Calculated properties

r2SCAN+rVV10 predicts that KNaTh2Mg4P4N2 (P4mm) has an E<sub>f</sub> of -1.18 eV/atom.

DFT (r2SCAN) gives tetragonal Na<sub>10</sub>SnW<sub>3</sub>S<sub>16</sub> (I-4) an E<sub>f</sub> of -1.02 eV/atom.

DFT (r2SCAN) predicts that NbSi (Pnma) has an E<sub>f</sub> of -0.59 eV/atom.

r2SCAN+rVV10 predicts that Tl2CuVSe4 (C2/c) has an E<sub>f</sub> of -0.60 eV/atom.

DFT (r2SCAN) gives TaIrSn (P-4m2) an E<sub>f</sub> of -0.50 eV/atom.

DFT (r2SCAN) predicts that LiTa2N3 (P3112) has an E<sub>f</sub> of -1.31 eV/atom.

DFT (r2SCAN) gives tetragonal LaCo<sub>2</sub>Al<sub>2</sub> (P4/nmm) an E<sub>f</sub> of -0.35 eV/atom.

r2SCAN+rVV10 predicts that tetragonal ReAl<sub>2</sub>Si (P4<sub>2</sub>/mnm) has an E<sub>f</sub> of -0.20 eV/atom.

DFT (r2SCAN) predicts that tetragonal Ba<sub>2</sub>Sc<sub>2</sub>GeO<sub>3</sub> (P4/nmm) has an E<sub>f</sub> of -2.50 eV/atom.

r2SCAN+rVV10 predicts that tetragonal Mg<sub>2</sub>Be<sub>6</sub>Te<sub>7</sub>Se (P-4m2) has an E<sub>f</sub> of -0.63 eV/atom.

r2SCAN+rVV10 predicts that tetragonal CoTe (P4/nmm) has an E<sub>f</sub> of 0.01 eV/atom. In the lab, CoTe (NiAs type, P63/mmc) shows a formation enthalpy of -37.6 kJ/mol, or -0.195 eV/atom (298 K).

DFT (r2SCAN) predicts that NiCuGaGe (Pmc21) has an E<sub>f</sub> of -0.12 eV/atom.

r2SCAN+rVV10 gives monoclinic Cu<sub>2</sub>Hg<sub>2</sub>CdBe<sub>3</sub>Al<sub>2</sub>Te<sub>10</sub> (C2) an E<sub>f</sub> of -0.37 eV/atom.

r2SCAN+rVV10 gives tetragonal Cs<sub>2</sub>Ba<sub>17</sub>Ti<sub>2</sub>O<sub>20</sub> (P4mm) an E<sub>f</sub> of -2.76 eV/atom.

DFT (r2SCAN) predicts that tetragonal CsScZr<sub>2</sub>SbTe (P4mm) has an E<sub>f</sub> of -0.81 eV/atom.

DFT (r2SCAN) gives trigonal CrHg<sub>8</sub>P<sub>15</sub> (P3m1) an E<sub>f</sub> of 0.05 eV/atom.

DFT (r2SCAN) predicts that tetragonal BaUSiO<sub>6</sub> (P4<sub>2</sub>/m) has an E<sub>f</sub> of -3.26 eV/atom.

DFT (r2SCAN) gives tetragonal Ca<sub>5</sub>Pt<sub>3</sub> (I4/mcm) an E<sub>f</sub> of -0.84 eV/atom.

DFT (r2SCAN) gives Ba2CuUO6 (I4/m) an E<sub>f</sub> of -2.83 eV/atom.

r2SCAN+U+rVV10 predicts that trigonal Mn<sub>13</sub>Ge<sub>2</sub>I<sub>24</sub> (P-31c) has an E<sub>f</sub> of -0.68 eV/atom.

hybrid DFT (HSE06) predicts that monoclinic LiMg<sub>4</sub>InS<sub>6</sub> (C2/m) has an E<sub>f</sub> of -1.38 eV/atom.

r2SCAN+rVV10 predicts that monoclinic Ge<sub>3</sub>Mo<sub>2</sub>O<sub>12</sub> (C2/c) has an E<sub>f</sub> of -1.93 eV/atom.

DFT (r2SCAN) gives orthorhombic V<sub>2</sub>IrB<sub>2</sub> (Pnnm) an E<sub>f</sub> of -0.76 eV/atom.

rev-vdW-DF2 gives monoclinic TaTe<sub>2</sub> (C2/m) an E<sub>f</sub> of -0.34 eV/atom.

r2SCAN+rVV10 predicts that LaIr (Cmcm) has an E<sub>f</sub> of -0.70 eV/atom.

r2SCAN+rVV10 predicts that trigonal Cd<sub>3</sub>ZnTe<sub>4</sub> (P3m1) has an E<sub>f</sub> of -0.50 eV/atom.

DFT (r2SCAN) gives orthorhombic TaSi<sub>2</sub> (Fddd) an E<sub>f</sub> of -0.43 eV/atom. Experimentally, TaSi2 (hexagonal, P6222) has a formation enthalpy of -119.3 kJ/mol.

r2SCAN+rVV10 gives monoclinic Ta<sub>2</sub>SiTe<sub>2</sub>Se<sub>2</sub> (P2<sub>1</sub>/c) an E<sub>f</sub> of -0.60 eV/atom.

r2SCAN+U predicts that cubic Mg<sub>6</sub>NiO<sub>8</sub> (Fm-3m) has an E<sub>f</sub> of -2.63 eV/atom.

DFT (r2SCAN) gives monoclinic LiMgScNb<sub>6</sub>O<sub>11</sub> (P2<sub>1</sub>/m) an E<sub>f</sub> of -2.72 eV/atom.

hybrid DFT (HSE06) gives monoclinic CsSc<sub>3</sub>Ta<sub>2</sub>W<sub>2</sub>O<sub>16</sub> (P2/c) an E<sub>f</sub> of -2.91 eV/atom.

r2SCAN+U gives MoO3 (R3c) an E<sub>f</sub> of -1.89 eV/atom. When MoO3 (orthorhombic, Pnma) is measured, the formation enthalpy is -745 kJ/mol (298 K).